When layered hexagonal (held flat) AlN with Mg on 12.5% of the cation sites and Zr on 12.5% of the cation sites, with the dopants confined to every second basal plane (fully relaxed Al36Mg6Zr6N48 supercell) is calculated with r2SCAN+rVV10, the mean Al charge state from Bader partitioning, positive for electron loss is 2.51 e, the mean Mg charge state from Bader partitioning, positive for electron loss is 1.71 e, the mean Zr charge state from Bader partitioning, positive for electron loss is 2.33 e and the mean N charge state from Bader partitioning, positive for electron loss is -2.39 e. When gaseous SnMe3(SiCl3) (name: trimethyl(trichlorosilyl)tin) is calculated with binary-encounter-Bethe (BEB) theory on Hartree-Fock orbitals with an ωB97M-V threshold (remark: this method missed its lab check), the peak value of the total electron ionisation cross-section Q_ion is 24.1 Å². We ran HSE06 ΔSCF on r2SCAN+rVV10 geometries on a C atom (bonded to O and 2 C) of intact adsorbed hexafluoroacetylacetone (enol) on hydroxylated monoclinic HfO2(001), with 7.6 bridging OH per nm² (coverage 0.95 per nm²) (remark: its lab check passed, but had no case like this; at best metastable, as a reacted form is lower) and found that its C 1s binding energy (referenced to the vacuum level of the adsorbate-free surface, calibrated to one measured line) is 291.98 eV. When outward diffusion of O at the Si/Ti-terminated Ti5Si3(0001) surface (the most weakly bound atom of an adsorbed layer of 4.2 O atoms/nm² (2 per cell), with the others left on the surface, from its most stable site 2.15 to 4.3 Å deep to that up to 2.15 Å deep) is calculated with BEEF-vdW on rescaled rev-vdW-DF2 geometries (remark: not checked against measurements; run without spin, though it may be magnetic), the overall energy barrier without zero-point correction is 2.90 eV. We ran a mean-field microkinetic model on RPBE//rev-vdW-DF2 (worse than guessing on published processes) on thermal ALD of Ru on Ru(10-11) from Ru(tmm)(CO)3, then O2, then H2 (doses: 10 Pa for 2 s then 100 Pa for 10 s then 100 Pa for 10 s, with 5 s purges, tmm: trimethylenemethane) (remark: this model missed its lab check; the model has no sink for the precursor's carbon, so any that stays limits growth; saturation is unsure, as dense layers rebuild the surface) and found that its minimum ALD-window substrate temperature (50–400 °C scanned) is 100 °C. We ran TASK on r2SCAN geometries on InGaZnO4 (R3m) doped with scandium to 7.7×10²⁰ atoms/cm³ (6.25% of the zinc sites) (gallium and zinc occupying different crystal layers, neutral dopant superlattice, r2SCAN cell parameters of the undoped host, SOC excluded) (remark: not checked against measurements) and found that its E_F relative to the CB edge (undoped host, equal number of excess electrons, jellium countercharge) is 0.925 eV. When cobalt thermal ALD on the Co(0001) surface by alternating Co(CO)3(NO) and H2O2 pulses (doses: 10 Pa for 2 s then 100 Pa for 10 s, with 5 s purges) is calculated with a mean-field microkinetic model on RPBE//rev-vdW-DF2 (worse than guessing on published processes) (remark: this model missed its lab check; the model has no sink for the precursor's carbon, so any that stays limits growth; unlimited, CVD-like growth from an endless supply of gas), the net Co loading per cycle at T = 400 °C is 78 atoms/nm². We ran harmonic transition-state theory on RPBE//rev-vdW-DF2 on the reaction Al(CH3)3* → Al(CH3)2* + CH3* on Al/Co-terminated CoAl(110) precovered with 3.3 PF3 per nm² (0.91 nm² cell) (remark: it may split as it lands; no saddle, as the path falls straight to the products; DFT didn't follow the whole path; the reactant is unbound in this method, so this means little) and found that its decadic logarithm of the forward rate coefficient in s⁻¹ at 200 °C is 12.8, its decadic logarithm of the forward rate coefficient in s⁻¹ at 300 °C is 12.9 and its decadic logarithm of the forward rate coefficient in s⁻¹ at 400 °C is 12.9. We ran DD-r2SCAN on the point defect Nb_{In} in zinc-blende indium(III) phosphide (F-43m, no. 216) (spin-polarized, total moment 0 μB at charge state +2 and 1 μB at charge state +1) and found that its E(2+/+) - E_VBM is 0.29 eV and its E_CBM - E(2+/+) is 1.18 eV. When the sublimation Ag4(C10H17N2)4(s) → Ag4(C10H17N2)4(g) (C10H17N2 has SMILES CC1(C)CC2CC(C)(C)[N-]C2=N1) (molecular crystal, space group Fddd, 2 formula units per primitive cell, an ordered model of a disordered crystal) is calculated with r2SCAN-D4//rev-vdW-DF2 (remark: the same calculation in rev-vdW-DF2 missed its lab check on differences between like compounds), the energy of sublimation in the static-lattice approximation is 199.3 kJ mol⁻¹, the enthalpy of sublimation at 298 K is 194.9 kJ mol⁻¹ and the static sublimation energy (D4 dispersion term only) is 158.8 kJ mol⁻¹. We ran r²SCAN on C interstitial at the 90° Shockley partial dislocation in C (carbon) (Fd-3m, no. 227) (Burgers vector 1/6⟨112⟩, line along ⟨110⟩, glide plane (111), core structure: glide set, with the double-period reconstruction, one defect per 10.1 Å of line) and found that its distance from the dislocation core center to the most stable site, q = 0 is 0.1 Å and its percentage excess in Voronoi volume, in the pristine core, at its preferred site in charge state 0 is 3.5 %. When a near-interface Ge dangling bond backed by three O, GeO2 on Ge(001) (3.7 Å into the amorphous GeO2 from interface 2, total charge 0, reaction: Ge-H + HCl → Ge-Cl + H2) is calculated with r2SCAN+rVV10 + transition-state theory with a kT/h prefactor (remark: one path at one site in one model; an end point may not be fully relaxed; not checked against measurements), the log10 of the ZPE-corrected reverse rate constant in s⁻¹ at 125 °C is -12.1 and the log10 of the ZPE-corrected reverse rate constant in s⁻¹ at 400 °C is -1.7. We ran rev-vdW-DF2 on the decomposition of surface-bound IrF6 to surface-bound IrF5 and F on Ir(111) with 21.3 coadsorbed B atoms per nm² (surface cell area 1.03 nm²) (remark: this method missed its lab check on clean surfaces' barriers; the surface itself rearranges; the search may have missed a lower arrangement of the layer) and found that its E_TS relative to the gas-phase reactant is -4.83 eV. We ran PBEsol on an anatase-phase TiO2/ZrO2 superlattice with (100) interfaces (3/1 period, free-standing, P21/m, a, b, c of the ideal anatase parent cell) (remark: the same calculation in r2SCAN+rVV10 missed its lab check) and found that its soft phonon frequency for polarization along a is 115 cm⁻¹, its wavenumber of the soft transverse optical phonon polarised along b is 36 cm⁻¹, its frequency of the soft mode polarized along c is 115 cm⁻¹, its a-axis soft-mode contribution normalized to the a-axis ionic dielectric constant is 0.53, its relative contribution of the soft mode to the lattice dielectric constant along b is 0.19 and its fractional soft-mode contribution to ε_ion along c is 0.15. When a 5-atom nickel cluster supported on the bare (10-10) surface of wurtzite ZnO (lowest-energy flat-lying configuration) is calculated with r2SCAN+rVV10, the minimum intra-cluster Ni-Ni bond length is 2.25 Å, the minimum distance to surface O atoms is 1.87 Å, the overall charge state of the cluster from Bader charge analysis is 0.81 e, the Hirshfeld net spin population N↑ − N↓ of the cluster is 0.3 Bohr magnetons and the metal–support adhesion energy of the whole cluster, with the free cluster held in its adsorbed shape (positive if bound) is 7.93 eV. We ran transition-state theory with Eckart tunneling on ωB97M-V//ωB97X-D3(BJ) on the bimolecular gas-phase exchange TaHBr4 + SiH4 → TaH2Br3 + SiH3Br (remark: not checked against measurements) and found that its log10 of the per-collision reaction probability at 100 °C in the high-pressure limit is -16.0, its log10 of the per-collision reaction probability at 200 °C in the high-pressure limit is -13.6, its log10 of the per-collision reaction probability at 300 °C in the high-pressure limit is -12.0 and its log10 of the per-collision reaction probability at 400 °C in the high-pressure limit is -10.8.